DFT results

r2SCAN+rVV10 predicts that a C atom (bonded to H, O and C) of intact adsorbed butanal on dehydrated a-SiO<sub>2</sub> surface carrying free OH groups (1.4 per nm²) alongside strained, exposed Si atoms (at a coverage of 0.69/nm²) (remark: one small patch, and a learned potential made the glass; the surface is metastable, as it has a lower form; at best metastable, as a reacted form is lower) has a C–H bond length of 1.10 Å, a C–O bond length of 1.24 Å, a carbon–carbon bond length of 1.46 Å and a z coordinate relative to the highest non-hydrogen atom of the slab without adsorbate of 1.0 Å.